When an inhibitor layer of ethanethiol (bound by EtSH → C2H5S* + ½ H2) on clean Ru(0001) (lateral cell area: 1.57 nm²) is calculated with r2SCAN+rVV10 (remark: this method missed its lab check on layers' densities and losses), the saturation packing density, limited by available sites or by a loss of over 1.9 eV in energy gain relative to the first molecule is 6.3 molecules per nm². We ran HSE06-D3(BJ) on r2SCAN+rVV10 geometries on a vdW trilayer of MoSe2 (AbA, bottom), MoSe2 (BaB, middle) and WSe2 (AcA, top) (stacking written from the bottom layer up, anion sites capitalized, lattice mismatch fully accommodated by strain) (remark: not checked against measurements) and found that its electrostatic potential jump from the vacuum below to the vacuum above is -17.4 mV and its 2D polarization P_z (+z upward, normal to the layers) is -0.154 pC/m. We ran RPBE//rev-vdW-DF2 on the reaction Mo(acac)* + H* → Mo* + Hacac* on Mo(110) (Hacac: acetylacetone (enol), acac: acetylacetonate) (remark: the barrier may be far too high, as the path may not begin at the reactant's lowest pose; only an estimate, as no saddle converged) and found that its activation energy relative to the separately adsorbed reactants is 1.59 eV. When a pair of neutral Ti and Ir atoms in vacuum (energetically most favorable electronic state identified) is calculated with scalar-relativistic r2SCAN, the energy of the next electron configuration found above the lowest at 1 Å separation is 0.75 eV, the energy of the next electron configuration found above the lowest at 1.1 Å separation is 0.54 eV, the energy of the next electron configuration found above the lowest at 1.2 Å separation is 0.24 eV, the energy of the next electron configuration found above the lowest at 1.3 Å separation is 0.08 eV, the energy of the next electron configuration found above the lowest at 1.4 Å separation is 0.40 eV and the energy of the next electron configuration found above the lowest at 1.5 Å separation is 0.68 eV.